{"compound": "Pd2Pt8Ge", "space_group": "C2/m", "method": "r²SCAN", "number of 4p electrons per germanium atom in filled states": 2.6, "centroid of the occupied Ge 4p PDOS (EF = 0) [eV]": -5.51}